With HSE06 hybrid DFT, we obtain for Cs2NaAlP2 (space group Ibam) a calculated energy gap of 2.3 eV.
Calculations on YSc3Ni4 (space group R-3m) with r2SCAN meta-GGA yield a calculated energy gap of 0.0 eV.
Calculations on Ac2Al3Si (space group Pmm2) with r2SCAN meta-GGA yield a calculated energy gap of 0.0 eV.
With r2SCANh, we obtain for Bi8ScIn7O24 (space group P1) a calculated energy gap of 4.2 eV.